First-principles data

At the r2SCAN ΔSCF on HSE06 geometries level, a Hf atom (bonded to 6 O at 2.00 to 2.21 Å; 1.2 Å into the orthorhombic HfO2 from the interface) in a stack of o-HfO$_2$(100) on a-SiO$_2$ (remark: atoms' shifts narrowly missed their lab check; one small model of the interface; the frozen core made Hf's shifts 21% too large in test molecules) shows a Hf 4f core-level shift relative to the mean binding energy inside orthorhombic HfO$_2$ of -0.20 eV.
According to detailed balance with unit sticking on r2SCAN+rVV10//rev-vdW-DF2, c-C5H6/NiSi(111) (Ni/Si-terminated) (remark: the same calculation in rev-vdW-DF2 missed its lab check on binding energies) has a log10 of the desorption rate constant in s⁻¹ at 200 °C of -4.9, a log10 of the desorption rate constant in s⁻¹ at 300 °C of -0.7 and a log10 of the desorption rate constant in s⁻¹ at 400 °C of 2.2.
According to transition-state theory on ωB97M(2)//PBE0-D3(BJ), the gas-phase reaction ReF6 + NH3 → ReF5(NH2) + HF (remark: not checked against measurements; spin-orbit coupling is treated only roughly; the barrier from the reactants' complex may be much higher) has a log10 k$_{eff}$ (s⁻¹) per molecule at 100 Pa co-reactant pressure and 200 °C of -5.5, a log10 k$_{eff}$ (s⁻¹) per molecule at 100 Pa co-reactant pressure and 300 °C of -4.2 and a log10 k$_{eff}$ (s⁻¹) per molecule at 100 Pa co-reactant pressure and 400 °C of -3.2.
At the ωB97M-V//ωB97X-D3(BJ) level, the gas-phase dissociative electron attachment e⁻ + HfCl2(OEt) → HfCl2 + OEt⁻ (remark: not checked against measurements) shows a 0 K thermochemical limit for the reaction of 3.53 eV.